Computed values

Task: estimate the r2SCAN+rVV10 result for Pmn2₁ AgCd₂GaS₄(100) with a Fm-3m Pd(111) overlayer (remark: this method failed a lab check: work of separation).
Answer: work of separation per unit area 1.55 J m-2

Task: estimate the r2SCAN with HSE06 band edges result for the InGaAs₂(110)/Ca interface (remark: this method failed a lab check: a barrier's change between two contacts on one III–V crystal; this method failed a lab check: a barrier's change between two nitrides or other such compounds on Si or Ge).
Answer: Schottky barrier Φn -0.385 eV and Schottky barrier Φp 0.904 eV

Q: What does r2SCAN+rVV10 give for the (0001) surface of La3MgBi5 in P63/mcm?
A: The E_surf is 0.7 J m-2.

Task: estimate the r2SCAN+rVV10 result for R-3c Al₂O₃(11-23) with a Pnma BaCu₂Se₂(001) overlayer, fit 2.
Answer: work of separation per unit area 1.25 J m-2, d_min (film–substrate) 1.98 Å and dipole potential step across the interface 1.06 eV

Task: estimate the r2SCAN+rVV10 result for Fm-3m Co₂FeAl(110) with a Fm-3m Co₂FeSi(110) overlayer.
Answer: work of separation per unit area 5.64 J m-2, d_min (film–substrate) 2.36 Å and Φ(Co₂FeSi) − Φ(Co₂FeAl) 0.0565 eV

Task: estimate the r2SCAN+rVV10 result for Fm-3m Li₂Te(111) with a P-6m2 InSe(0001) overlayer.
Answer: work of separation per unit area 0.229 J m-2, d_min (film–substrate) 3.03 Å and dipole potential step across the interface 0.125 eV

Task: estimate the r2SCAN+rVV10 with HSE06 band edges result for Cmc2₁ Bi₂GeO₅(100)/P-43m Cu₃TaS₄(100).
Answer: hole barrier from Bi₂GeO₅ into Cu₃TaS₄ -2.25 eV and electron barrier from Cu₃TaS₄ into Bi₂GeO₅ -1.56 eV

Q: What does r2SCAN+rVV10 give for C2/c SrAl₄O₇(100) with a P6/mmm TaB₂(0001) overlayer (remark: this method failed a lab check: work of separation)?
A: The work of separation per unit area is 1.69 J m-2.

Task: estimate the r2SCAN+rVV10 with HSE06 band edges result for P2₁/c XeF₃(010)/Pmn2₁ Te₂SO₇(010).
Answer: hole barrier from XeF₃ into Te₂SO₇ -0.145 eV and electron barrier from Te₂SO₇ into XeF₃ -0.739 eV

Task: estimate the r2SCAN+rVV10 result for Fm-3m BaF2(110) on Imma MgB7(011).
Answer: work of separation per unit area 0.935 J m-2, d_min (film–substrate) 1.90 Å and dipole potential step across the interface -1.83 eV

Task: estimate the r2SCAN+rVV10 result for Ag(001) on CaO(001) (rock salt structure).
Answer: vertical distance across the interface 2.80 Å

Q: What does r2SCAN+rVV10 give for Fm-3m Pt(111) on I4/mcm Mo5Si3(110)?
A: The work of separation per unit area is 5.01 J m-2, the d_min (film–substrate) is 2.46 Å and the Φ(Pt) − Φ(Mo₅Si₃) is 1.29 eV.

Q: What does r2SCAN+rVV10 with HSE06 band edges give for Cmcm Y3Ge4(001) on Pna21 ZnGeN2(010) (remark: this method failed a lab check: a barrier's change between two metals on one substrate)?
A: The Schottky barrier Φn is 1.26 eV and the Schottky barrier Φp is 2.01 eV.

Task: estimate the r2SCAN+rVV10 result for Pm-3m BaSnO₃(110) with a P4/nmm NdSF(001) overlayer, fit 2.
Answer: work of separation per unit area 1.11 J m-2, d_min (film–substrate) 2.34 Å and dipole potential step across the interface 1.65 eV

Task: estimate the r2SCAN+rVV10 result for Fm-3m La(111) with an I4/mcm Zr₂Si(101) overlayer.
Answer: work of separation per unit area 2.56 J m-2, d_min (film–substrate) 3.01 Å and Φ(Zr₂Si) − Φ(La) -0.0534 eV

Q: What does r2SCAN+rVV10 give for monolayer PdS2 on NbS2?
A: The work of adhesion W_adh for rigid separation is 0.311 J m-2, the out-of-plane spacing between the 2D layer and the electrode is 3.03 Å, the work function Φ of the contact is 6.28 eV and the vacuum level shift on adding the 2D layer is -0.673 eV.